| Compound | Symmetry | Method | Remark | ΔEf [eV/atom] |
|---|---|---|---|---|
| hexagonal RuW3CN3 | P-6m2 | DFT-PBEsol | - | -0.1 |
| trigonal RuCuNiAl3 | P3m1 | optPBE-vdW | - | -0.5 |
| LiZnAs | R-3m | rVV10 | - | -0.4 |
| InGa2AlP4 | P3m1 | DFT-PBEsol | - | -0.4 |
| trigonal Li2AgIrCl6 | P-3m1 | DFT (LDA) | doubtful: it includes the strain energy of another functional's geometry | -1.0 |
| ilmenite CoMnO3 | - | DFT-r2SCAN | - | -1.8 |
| orthorhombic LiInSeS | I212121 | DFT-PBEsol | - | -0.9 |
| monoclinic Hf4CO | P2/m | MACE-MPA-0 (machine-learned potential) | - | -1.3 |
| monoclinic SnZrGe2O7 | C2 | DFT-PBEsol | - | -2.1 |
| tetragonal TiIrGeSi | P4mm | DFT-r2SCAN | - | -0.4 |
| trigonal Cd2Hg2SSe3 | P3m1 | DFT (LDA) | - | -0.4 |
| trigonal HfSn3S3Se5 | P3m1 | HSE06+D3(BJ) | - | -0.8 |
| tetragonal Cs2MoF5 | P4/mmm | DFT (LDA) | not the ground state; doubtful: it includes the strain energy of another functional's geometry | -2.7 |
| trigonal Hf2ZrSSe5 | P3m1 | HSE06+D3(BJ) | - | -1.6 |
| tetragonal Ti2N2S | I4/mmm | WC | - | -1.6 |
| orthorhombic ZrTiCo2Si2 | Imma | DFT (LDA) | - | -0.9 |
| monoclinic CaAlInO4 | P21/m | optB86b-vdW | - | -2.7 |
| tetragonal AsGaO2S | P4mm | DFT-HSE06 | - | -0.9 |
| trigonal SrInBi | P3m1 | WC | - | -0.6 |
| tetragonal Au2CdGeTe4 | I-42m | OFR2 | - | -0.1 |
| monoclinic ordered Pd4Sn0.5Ge0.5 | C2/m | SCAN+rVV10 | - | -0.3 |
| trigonal HfTi2C2N | P3m1 | DFT (LDA) | - | -1.4 |
| trigonal VMoSi2C4 | P3m1 | PET-OMat-S (machine-learned potential) | - | 0.1 |
| In2SbAs | P-4m2 | PET-MAD-S 1.6+D3(BJ) (machine-learned potential) | - | -0.3 |